{"formula": "Al2B3N5", "sg": "#5", "case": "+3% biaxial strain parallel to (001)", "xc": "DFT (PBEsol)", "conduction-band effective mass [m_0]": 0.40}
{"formula": "Al4HfGeSi2O14", "sg": "Cm", "xc": "rSCAN", "conduction-band effective mass [m_0]": 0.52}
{"formula": "ordered Mg0.5Cd0.5Ge0.5Si0.5O3", "sg": "#146", "xc": "r2SCAN meta-GGA", "conduction-band effective mass [m_0]": 0.32}
{"formula": "ordered AlSe0.5S0.5", "sg": "#187", "xc": "PBE+D3(BJ)", "conduction-band effective mass [m_0]": 0.50}